Simulation summary

DFT-r2SCAN run on indium zinc oxide (amorphous, 1 In per 5 Zn), O atom (bonded to 1 In and 3 Zn; 3.46 Å from the defect) at interstitial H (charge +1; as a hydroxyl; nearest metals Zn at 2.5 Å, Zn at 2.5 Å, Zn at 2.6 Å, Zn at 2.7 Å and Zn at 2.8 Å) (remark: such values missed their lab check; a learned potential made the glass; includes a lasting rearrangement of the glass) finished: C_Q(¹⁷O) = 4.18 MHz, electric-field-gradient (EFG) asymmetry η = 0.55
a mean-field microkinetic model on r2SCAN+rVV10//rev-vdW-DF2 (worse than guessing on published processes) run on thermal ALD of TaSi2 on Si-terminated TaSi2(10-12) using Ta(CH3O)5, SiHCl3 and H2 in sequence, doses: 10 Pa for 2 s then 100 Pa for 10 s then 100 Pa for 10 s, with 5 s purges (remark: this model missed its lab check; growth from the precursor alone may be false; the model has no sink for the precursor's carbon, so any that stays limits growth; saturation is unsure, as dense layers rebuild the surface; no growth of TaSi2, with solid SiO2 favoured; that may be false, as this functional puts deposition too far uphill; not yet steady) finished: net Si GPC at 400 °C = -0.22 atoms/nm², net Ta GPC at 400 °C = -0.11 atoms/nm²
DFT-PBEsol run on monoclinic (P21/c) HfO2 with Mg on 3.12% of the cation sites and compensating vacancies on 1.56% of the O sites, clamped to the polar phase's (001) plane at +1% biaxial strain, in its own lowest orientation, one quasi-random Hf31MgO63 cell (remark: not checked against measurements) finished: εr^S (static, mean) = 18.6, clamped static out-of-plane κ for the long axis along the film normal and the 2-fold axis in the film plane = 15.5, tr(ε∞)/3 = 4.90, minimum principal static dielectric constant (clamped, constant strain) = 15.3, middle principal static relative permittivity at fixed strain = 20.1, highest principal static k value at fixed strain = 20.4
PBE0-D3(BJ)//ωB97X-D3(BJ) run on the gas-phase dissociation In(MeCp)Me2 → InMe2 + MeCp (remark: not checked against measurements) finished: D_0 = 2.43 eV
PBE0-D3(BJ) on r2SCAN+rVV10 geometries run on amorphous hydrogenated silicon carbide (a-SiC:H) containing 42 at.% hydrogen (Si40C44H60 model), reaction Si-H + H2 → Si-H + H2 of one molecule with one Si-H bond, one bond (1.48 Å) selected as representative, nearest neighbors of the attacked Si: H 1.48 Å, C 1.85 Å, C 1.87 Å, C 1.89 Å, leaving H bonded to 1 Si (remark: the same calculation in r2SCAN+rVV10 missed its lab check on reaction energies; the glass is a bond-switching model; an exchange, so it measures only a rearrangement of the glass) finished: reaction energy E_rxn (w.r.t. the isolated molecule and bare glass, by-product outgassed, negative if downhill) = 0.00 eV
HSE06-D3(BJ)//r2SCAN+rVV10 run on bare rutile TiO2(110), reaction Ti* + MoF6(g) → [1 Mo in Ti's place, with 2 F adsorbed]* + TiF4(g) at a top Ti atom (originally bonded to 5 O), 1.15 nm² cell (remark: not checked against measurements; sensitive to the slab's thickness) finished: ΔE_conv = -2.48 eV
ωB97M-V//ωB97X-D3(BJ) run on gas-phase DEA channel Ru(CO)4(NH3) + e⁻ → Ru(CO)3(NH3)⁻ + CO (remark: not checked against measurements) finished: 0 K thermochemical threshold energy = 0.59 eV
r2SCAN with half a core hole run on amorphous multicomponent oxide with In, Ga and Zn cations in a mole ratio of 3:1:2, O atom (neighbours In at 2.13 Å (which has 6 O), In at 2.15 Å (6 O), In at 2.18 Å (5 O)), pristine structure from quench run 2, 1 eV line broadening, absolute energy scale set by the measured peak of ZnO (remark: such values missed their lab check; a learned potential made the glass) finished: leading-edge position of the O K-edge XAS at σ_abs = 0.25 Mb = 530.53 eV, center of mass of the O K-edge XAS spectrum between 528 and 548 eV = 537.87 eV, energy position of peak 1 of 3 in the O K-edge X-ray absorption near-edge structure = 533.0 eV, energy of the 2nd of 3 maxima in the oxygen K-edge X-ray absorption spectrum = 536.0 eV, O K-edge absorption peak energy (3rd of 3 peaks) = 538.9 eV
optB88-vdW//r2SCAN+rVV10 run on bare (110) face of molybdenum, reaction Mo(CO)6 → Mo(CO)6* (between the inhibitors) at a full inhibitor layer of pyridine (bound by pyridine → C5H4N* + ½ H2; 4.6 per nm²), less one molecule per cell,, surface cell area 1.54 nm² (remark: not checked against measurements; other bonds change too) finished: reaction energy to the adsorbed products, relative to the separated reactants = -1.57 eV
DFT-PBEsol run on t-ZrO2:La (P42/nmc) with 6.25% La on the cation sublattice and 1.56% charge-compensating V_O on the O sublattice, epitaxially strained to the (001) plane of the polar phase at -3% biaxial strain, in its own lowest-energy orientation, single Zr30La2O63 SQS (remark: the same calculation in r2SCAN+rVV10 missed its lab check; functionals disagree widely) finished: εr^S (static, mean) = 44.8, zero-frequency relative permittivity along the film normal at constant strain, with the tetrad axis parallel to the normal = 21.2, minimum principal static dielectric constant (clamped, constant strain) = 21.2, middle principal static relative permittivity at fixed strain = 51.9, highest principal static k value at fixed strain = 61.3
RPBE run on 4-atom titanium nucleus on the clean TaC(100) surface, adsorbed without reacting with the surface (remark: the same calculation in r2SCAN+rVV10 missed its lab check; its magnetic state differs between methods) finished: energy of the heaped or upright form less the flat-lying form = 2.25 eV
r2SCAN+rVV10 run on bare W(110), acetic acid adsorbed, 1.13 nm² cell (remark: the adsorbed molecule has a nearly broken bond) finished: non-dissociative adsorption energy (negative if bound) = -2.12 eV
transition-state theory on HSE06-D3(BJ)//r2SCAN+rVV10 run on H-precovered AlN(0001), reaction GeH4(g) + H* → GeH3* + H2(g) (exchange with a surface group; the molecule's H atom bonds to the surface group's H atom, and the rest of the molecule stays on the surface) at a surface Al atom, three-quarters of the surface atoms H-terminated, A = 1.00 nm² per cell (remark: not checked against measurements) finished: log₁₀ of the rate of crossing the barrier from the gas, per free site, in s⁻¹, at p = 1 Torr and T = 1100 °C = 3.5, log₁₀ of the rate of crossing the barrier from the gas, per free site, in s⁻¹, at p = 1 Torr and T = 1350 °C = 3.5, log₁₀ of the rate of crossing the barrier from the gas, per free site, in s⁻¹, at p = 1 Torr and T = 1600 °C = 3.6, log k (base 10, s⁻¹) referenced to the adsorbed state, T = 1100 °C = 8.7, log k (base 10, s⁻¹) referenced to the adsorbed state, T = 1350 °C = 9.2, log k (base 10, s⁻¹) referenced to the adsorbed state, T = 1600 °C = 9.6
ωB97M-V/C-PCM//B3LYP-D4 run on SiH2F-H + H2O2 reaction (Si–H oxidation, aqueous), reactants plus 3 explicit H2O, etchant conc. 1 M, multistep oxidative route (remark: this method missed its lab check) finished: Gibbs free energy of the reactant complex relative to the separated reactants at 25 °C = 25.2 kJ/mol, ΔG(INT1, adduct) at 25 °C relative to separated reactants = 16.6 kJ/mol, Gibbs energy ΔG at 25 °C of transition state 2 (2 hydrogen transfers) referenced to infinitely separated reactants = 56.1 kJ/mol, G(INT2, adduct) − G(separated reactants) at 25 °C = 44.7 kJ/mol, Gibbs energy of the third transition state relative to the separated reactants (Si-O forms, H-O forms, Si-H breaks and O-O breaks, 25 °C) = 101.4 kJ/mol, G(product complex) − G(separated reactants) at 25 °C = -431.4 kJ/mol
r2SCAN+rVV10 run on C in place of N at the 180° domain wall on (21-30) in wurtzite AlN, an IDB* with a kink every 2½ cells, whose step moves those kinks, charge -1, one defect per 123 Å² of wall (remark: not checked against measurements) finished: barrier to domain-wall motion in the defect-free reference, same wall area = 1.518 eV
ωB97M-V//PBE0-D3(BJ) run on gaseous RhCl2 finished: energy of the broken-symmetry doublet relative to the quartet = 43.3 kJ/mol